Computed values

tetragonal WRu₃AlGa (space group I4/mmm, No. 139) | PET-MAD-S 1.6 (machine-learned potential) | E_f: -0.4 eV per atom
Ca2BiIO6 (space group R3) | HSE | calculated electronic band gap: 2.9 eV